DFT results

## tetragonal NbZnGa [No. 129], (100) surface, thickness t = 5.5 Å
PBEsol results
specific surface energy: 2.1 J/m²

## Ni2As [Fm-3m], (111) surface, 6.2 Å film
HSE06 results
remark: doubtful: it includes the strain energy of another functional's geometry
specific surface energy: 0.6 J/m²

## tetragonal MgTiZn [No. 129], (001) surface, thickness t = 10.3 Å
r2SCAN results
specific surface energy: 0.7 J/m²

## tetragonal Zr₄CuAs [No. 124], (101) surface, thickness t = 4.1 Å
PBEsol results
specific surface energy: 1.7 J/m²

## tetragonal Nb₄Mo [No. 87], (100) surface, thickness t = 10.9 Å
HSE06 results
remark: doubtful: it includes the strain energy of another functional's geometry
specific surface energy: 2.8 J/m²

## NbVMo3 [Cmcm], (001) surface, 4.4 Å film
PBEsol results
specific surface energy: 2.9 J/m²

## hexagonal ScAgGe [No. 189], (101̄0) surface, thickness t = 13.8 Å
r2SCAN results
specific surface energy: 1.4 J/m²

## BaAg2HfSe4 [I222], (001) surface, 8.5 Å film
HSE06 results
specific surface energy: 0.2 J/m²

## LaRhNiSnAs [P4/nmm], (100) surface, 6.4 Å film
PBEsol results
remark: doubtful: the cell's symmetry or starting geometry may have kept it from a lower structure
specific surface energy: 1.2 J/m²

## orthorhombic CaCu₂GaGe [No. 44], (010) surface, thickness t = 12.2 Å
r2SCAN results
specific surface energy: 1.2 J/m²

## orthorhombic YIrSn [No. 62], (001) surface, thickness t = 15.9 Å
LDA results
remark: doubtful: it includes the strain energy of another functional's geometry
specific surface energy: 1.7 J/m²

## SrAuGa2Sn [Imm2], (010) surface, 9.3 Å film
r2SCAN results
specific surface energy: 0.7 J/m²

## tetragonal AgAl₆ [No. 139], (001) surface, thickness t = 13.7 Å
EAM (force field) results
specific surface energy: 0.9 J/m²

## orthorhombic Mn₂HfWO₈ [No. 65], (010) surface, thickness t = 7.0 Å
r2SCAN results
remark: not the ground state
specific surface energy: 0.3 J/m²

## MgY5Sc4 [P4/mmm], (110) surface, 7.3 Å film
WC results
remark: doubtful: it includes the strain energy of another functional's geometry
specific surface energy: 1.2 J/m²

## monoclinic La₂CoAg [No. 11], (010) surface, thickness t = 6.7 Å
r2SCAN+rVV10 results
specific surface energy: 0.8 J/m²

## cubic LiZrRhSn [No. 216], (110) surface, thickness t = 6.8 Å
r2SCAN+rVV10 results
remark: doubtful: it includes the strain energy of another functional's geometry
specific surface energy: 1.8 J/m²

## tetragonal CsCuF₃ [No. 140], (100) surface, thickness t = 9.7 Å
HSE06 results
remark: doubtful: it includes the strain energy of another functional's geometry
specific surface energy: 0.2 J/m²

## Sc2MoO6 [P42/mnm], (001) surface, 4.6 Å film
r2SCAN results
specific surface energy: 1.7 J/m²

## InGaNAs [R3m], (11-20) surface, 9.3 Å film
TM results
remark: doubtful: it includes the strain energy of another functional's geometry
specific surface energy: 0.3 J/m²

## AlCu [P21/m], (010) surface, 10.0 Å film
r2SCAN results
specific surface energy: 1.5 J/m²

## orthorhombic Rh₂AgZn₃ [No. 65], (010) surface, thickness t = 19.0 Å
HSE06 results
remark: doubtful: it includes the strain energy of another functional's geometry
specific surface energy: 1.7 J/m²

## monoclinic InSnI₃ [No. 12], (001) surface, thickness t = 11.6 Å
PBEsol results
specific surface energy: 0.1 J/m²

## tetragonal CoAlGe [No. 129], (100) surface, thickness t = 5.8 Å
PET-OMat-S (machine-learned potential) results
specific surface energy: 1.3 J/m²

## hexagonal Cd₃SSeTe [No. 186], (101̄0) surface, thickness t = 3.8 Å
mBEEF results
remark: doubtful: it includes the strain energy of another functional's geometry
specific surface energy: 0.2 J/m²

## monoclinic IrCo₂ [No. 12], (100) surface, thickness t = 8.9 Å
PBEsol results
specific surface energy: 3.1 J/m²

## monoclinic MnAuO₃ [No. 11], (100) surface, thickness t = 17.8 Å
PBEsol results
remark: not the ground state
specific surface energy: 0.9 J/m²

## cubic BaIr₂ [No. 212], (001) surface, thickness t = 6.7 Å
SevenNet-l3i5 (machine-learned potential) results
specific surface energy: 1.3 J/m²

## orthorhombic Ca₂Ir₂Ni [No. 71], (100) surface, thickness t = 10.8 Å
PBEsol results
specific surface energy: 1.5 J/m²

## RaCd2As2 [P-3m1], (11-20) surface, 6.8 Å film
TM results
remark: doubtful: it includes the strain energy of another functional's geometry
specific surface energy: 0.6 J/m²

## cubic NaRhF₆ [No. 225], (001) surface, thickness t = 4.2 Å
PBEsol results
specific surface energy: 0.1 J/m²

## RbZnInAs2 [C2/m], (100) surface, 13.5 Å film
HSE06 results
specific surface energy: 0.4 J/m²